First-principles data

## tetragonal In2ZnPd9 (P4/mmm, No. 123)
r2SCAN results
remark: metallic, and in good metals electrons carry most of the heat
bulk over shear modulus: 4.89
longitudinal sound speed: 4.32 km/s
transverse sound speed: 1.73 km/s
mean sound speed: 1.96 km/s
Debye temperature: 234 K
minimum lattice thermal conductivity: 0.70 W/(m K)

## monoclinic Nd(NO3)(SO4)·3H2O (P2_1/m, No. 11)
r2SCAN+rVV10 results
bulk over shear modulus: 2.03
longitudinal sound speed: 4.66 km/s
transverse sound speed: 2.54 km/s
mean sound speed: 2.83 km/s
Debye temperature: 392 K
minimum lattice thermal conductivity: 1.2 W/(m K)

## monoclinic WTaTeSe3 (Pm, No. 6)
r2SCAN+rVV10 results
bulk over shear modulus: 1.44
longitudinal sound speed: 3.15 km/s
transverse sound speed: 1.89 km/s
mean sound speed: 2.09 km/s
Debye temperature: 220 K
minimum lattice thermal conductivity: 0.48 W/(m K)

## CoFeGe2O6 (C2/c)
r2SCAN+U results
bulk over shear modulus: 2.36
longitudinal sound speed: 6.34 km/s
transverse sound speed: 3.30 km/s
mean sound speed: 3.69 km/s
Debye temperature: 491 K
minimum lattice thermal conductivity: 1.4 W/(m K)

## hexagonal Zr5Ge3P (P6_3/mcm, No. 193)
r2SCAN results
remark: metallic, and in good metals electrons carry most of the heat
bulk over shear modulus: 1.50
longitudinal sound speed: 6.01 km/s
transverse sound speed: 3.57 km/s
mean sound speed: 3.96 km/s
Debye temperature: 443 K
minimum lattice thermal conductivity: 1.0 W/(m K)

## tetragonal La2SrB18 (P4/mmm, No. 123)
r2SCAN results
remark: metallic, and in good metals electrons carry most of the heat
bulk over shear modulus: 1.28
longitudinal sound speed: 9.03 km/s
transverse sound speed: 5.59 km/s
mean sound speed: 6.17 km/s
Debye temperature: 844 K
minimum lattice thermal conductivity: 2.4 W/(m K)

## tetragonal InZnAg5 (P4/mmm, No. 123)
r2SCAN results
remark: metallic, and in good metals electrons carry most of the heat
bulk over shear modulus: 4.87
longitudinal sound speed: 3.45 km/s
transverse sound speed: 1.39 km/s
mean sound speed: 1.57 km/s
Debye temperature: 177 K
minimum lattice thermal conductivity: 0.50 W/(m K)

## triclinic C7H11NO5 (P-1, No. 2)
r2SCAN+rVV10 results
bulk over shear modulus: 3.10
longitudinal sound speed: 4.19 km/s
transverse sound speed: 1.99 km/s
mean sound speed: 2.24 km/s
Debye temperature: 327 K
minimum lattice thermal conductivity: 1.1 W/(m K)

## orthorhombic SnNiHo (Pnma, No. 62)
r2SCAN results
remark: metallic, and in good metals electrons carry most of the heat
bulk over shear modulus: 2.13
longitudinal sound speed: 4.13 km/s
transverse sound speed: 2.22 km/s
mean sound speed: 2.48 km/s
Debye temperature: 273 K
minimum lattice thermal conductivity: 0.65 W/(m K)

## trigonal Ir2YBa3O9 (P-3m1, No. 164)
r2SCAN results
bulk over shear modulus: 2.06
longitudinal sound speed: 5.74 km/s
transverse sound speed: 3.12 km/s
mean sound speed: 3.48 km/s
Debye temperature: 429 K
minimum lattice thermal conductivity: 1.1 W/(m K)

## La3Pd3Bi4 (I-43d)
r2SCAN+rVV10 results
remark: metallic, and in good metals electrons carry most of the heat
bulk over shear modulus: 3.37
longitudinal sound speed: 3.26 km/s
transverse sound speed: 1.50 km/s
mean sound speed: 1.69 km/s
Debye temperature: 170 K
minimum lattice thermal conductivity: 0.40 W/(m K)

## orthorhombic Mo6WTa5 (Immm, No. 71)
r2SCAN results
remark: metallic, and in good metals electrons carry most of the heat
bulk over shear modulus: 2.65
longitudinal sound speed: 5.20 km/s
transverse sound speed: 2.61 km/s
mean sound speed: 2.92 km/s
Debye temperature: 342 K
minimum lattice thermal conductivity: 0.90 W/(m K)